First-principles data

Within GGA-PBEsol, Mg2GeSiO6 (space group R3) (R3 ordering, 100% unlike pairs) (remark: doubtful: it includes the strain energy of another functional's geometry) is found to have a relative energy taking the R3 atomic ordering with 25% unlike-species pairs as zero of 82.65 meV per atom.
Within PET-OMAD-S (machine-learned potential), In2GaAlS6 (space group R3) (R3 order with 62% unlike pairs) is found to have a relative energy taking the R3 atomic ordering with 25% unlike-species pairs as zero of 15.20 meV per atom.